1. rhombohedral SnCSi6 in R3m: MACE-MPA-0 (machine-learned potential) B0 74 GPa
2. Ta4WNbC6 in P3m1: PET-OMAD-S (machine-learned potential) B0 309 GPa
3. tetragonal CrFe2Co2Ni7 in P-4m2: MEAM (force field) B0 190 GPa
4. InAs in Pmmn: PET-OMat-S (machine-learned potential) B0 59 GPa [lab value: InAs (phase not stated): bulk modulus = 57.9 GPa (293 K, from single-crystal elastic constants)]